| crystal | symmetry | method | result |
|---|---|---|---|
| Cu8Ge2Si | Immm | r2SCAN | number of electrons in occupied 3d states per Cu atom 9.7; mean energy of the filled copper 3d states measured from the Fermi level -3.62 eV; number of electrons in occupied 4s states per Ge atom 1.5; mean energy of the filled germanium 4s states measured from the Fermi level -9.59 eV; number of electrons in occupied 4p states per Ge atom 3.6; mean energy of the filled germanium 4p states measured from the Fermi level -4.26 eV |
| Ag3Hf3S8 | R-3m, no. 166 | r2SCAN | width of the hyperbolic frequency range 0.00 eV; ⟨ε2^inter⟩ (800–2500 nm) 2.9 |
| La4IrTeSe2 | P2/m, no. 10 | r2SCAN+rVV10 | Re(ε) at 633 nm 5.7; ε″(633 nm) 3.8 |
| HfTaMn | I4mm, no. 107 | r2SCAN | mean atomic volume 16 A^3/atom |